DFT results

formula	system	theory	remark	quadrupole coupling C_Q of ¹⁷O [MHz]
InGaZnO4 in the amorphous phase	O atom (bonded to 1 In, 1 Ga and 1 Zn; to 1 In, 1 Ga and 2 Zn without the defect; 3.01 Å from the defect) at interstitial H (charge -1; as H on metal; nearest metals Ga at 1.6 Å, Zn at 1.8 Å, Zn at 2.9 Å, Zn at 3.2 Å and Zn at 3.3 Å)	HSE06 on r2SCAN geometries	such values missed their lab check; a learned potential made the glass; the structure isn't a minimum in HSE06; usually not the lowest form at this charge	5.62